Calculated properties

SrCa₂YPt (P2/m, monoclinic), W_Sr center, 1 out of 6 by DFT-LDA (remark: doubtful: it includes the strain energy of another functional's geometry) => substitution energy 3.98 eV
Tl₂Cu₂HfS₄ (C2/m, monoclinic) by N12 (remark: doubtful: it includes the strain energy of another functional's geometry) => formation energy from the elements -0.70 eV atom⁻¹
TiNbO₄ (110) (I4₁md, tetragonal), 9.4 Å slab by r²SCAN => ⟨dNN⟩ 1.891 Å, film thickness measured between the outermost atomic centers 9.044 Å, shortest interatomic distance d_min 1.808 Å
ordered SnS₀.₂₅Se₁.₇₅ (Cm, monoclinic), two-dimensional crystal, 2 layers thick by SCAN (remark: doubtful) => electron effective mass m* 0.32 m0
BaPtSi₃ (I4mm, tetragonal), Ag_Pt center, 1 out of 5 by r2SCAN+rVV10 => density of electronic states g(E) within roughly 0.4 eV on either side of the Fermi level 0.305 states/eV per atom
Sn2Si5C6Ge (R3m) by HSEsol => density of electronic states g(E) within roughly 0.4 eV on either side of the Fermi level 0.075 states/eV per atom
rubidium copper trichloride (100) (I4/mmm, tetragonal), 6.8 Å slab by HISS (remark: doubtful: it includes the strain energy of another functional's geometry) => specific surface energy 0.13 J m⁻²
HgTl (110) (Pm3̄m, cubic), 8.0 Å slab by optB86b-vdW => work function 3.99 eV